DFT results

V2IrCu intermetallic (P4/mmm, #123) was studied in HSE06, where its theoretical band gap equals 0.00 eV.
Within PBEsol, MgRh5 intermetallic (P-62m, #189) is found to have a frequency of the lowest Γ-point optical mode (negative values denote imaginary frequencies) of 135.0 1/cm, a phonon-limited in-plane resistivity ρab at 300 K of 33.04 micro-ohm cm, a phonon-limited electrical resistivity ρc at 300 K of 26.27 micro-ohm cm, a λep of 0.246 and a 300 K electron mean free path of 4.953 nm.
Within PBEsol, TaW5 intermetallic (Cmmm, #65) is found to have a frequency of the lowest Γ-point optical mode (negative values denote imaginary frequencies) of 150.0 1/cm.
Within PBEsol, Hf3TiIn intermetallic (Imm2, #44) is found to have a Debye temperature (elastic) of 242.8 K.